DFT results

When monolayer MoSSe (S side down) on TiTe2 is calculated with r2SCAN+rVV10 with HSE06 band edges (remark: this method failed a lab check: a barrier's change between two contacts, against spectra), the electron Schottky barrier is 0.631 eV and the hole Schottky barrier is 1.316 eV.
When Fd-3m Gd2Sn2O7(110) on P42/nmc ZrO2(100) is calculated with r2SCAN+rVV10 with HSE06 band edges (remark: 4f levels left out), the valence band offset (Gd2Sn2O7 relative to ZrO2) is -0.26 eV and the conduction band offset (Gd2Sn2O7 relative to ZrO2) is -1.40 eV.
When a tetragonal Ga2AsP(112) [zincblende (110)]/tetragonal zinc tin phosphide (110) heterostructure, coincidence cell 3 is calculated with r2SCAN+rVV10 with dielectric-dependent hybrid r2SCAN band edges (remark: not checked against measurements), the valence band offset (Ga2AsP relative to ZnSnP2) is 0.11 eV and the conduction band offset (Ga2AsP relative to ZnSnP2) is 0.18 eV.
When Si(110)/TiSi(010) heterointerface with B atoms occupying Si sites (1.59×10¹⁴/cm²) is calculated with HSE (remark: an idealized interface; the same calculation in r2SCAN failed its lab check), the barrier height for electrons (Φ_B,n) is 0.45 eV and the Φ_Bp is 0.70 eV.